Simulation summary

MgSiO3 (R3c) by PBEsol → elastic constant C33 382.7 GPa, elastic constant C44 141.7 GPa, Poisson's ratio (Hill average) 0.236, longitudinal speed of sound in a polycrystal 10.45 km/s, transverse speed of sound in a polycrystal 6.142 km/s, elastic Debye temperature 996.2 K; vs experimental value: MgSiO3 (bridgmanite, Pnma): transverse speed of sound 6.69 km/s; MgSiO3 (enstatite, Pbca): Poisson's ratio 0.22; MgSiO3 (perovskite, Pnma): longitudinal speed of sound 10.93 km/s (isotropic aggregate value); MgSiO3 (phase not stated): Debye temperature 710 K
body-centered tetragonal zinc oxide, (100)-oriented surface, 11.2 Å slab by LDA → electron affinity 5.21 eV; vs experimental value: ZnO (P63mc): electron affinity 4.35 eV (approximate)
ordered NiGe0.25Si0.75 (R3, #146), substitutional Fe on the Ni site (next to 1 Ge, 6 Ni and 6 Si), 25% Fe doping by MS2 → density of states within about 0.4 eV of the Fermi level 0.366 states/eV per atom
TiGeSi2N4O2 (P1, #1) by BLYP (remark: doubtful: it includes the strain energy of another functional's geometry) → formation energy -1.40 eV per atom